First-principles data

G0W0@ωB97X-D3(BJ)//ωB97X-D3(BJ) gives gaseous Cl2 (name: chlorine) (remark: not checked against measurements) a binding energy of occupied level 4 (counted from the highest, with levels of like energy grouped) of 24.2 eV and a binding energy of occupied level 5 (counted from the highest, with levels of like energy grouped) of 28.8 eV.